{"formula": "diamond (carbon)", "case": "Bi(C), charge-neutral, 1 unpaired spin", "xc": "PBEsol", "remark": "from a small supercell, whose images affect the defect strongly", "on-site spring constant k_min of bismuth in the most compliant direction [eV/Å²]": 51.0, "Bi self-force constant in the principal direction of intermediate stiffness [eV/Å²]": 52.4, "on-site spring constant k_max of bismuth in the direction of greatest stiffness [eV/Å²]": 52.6}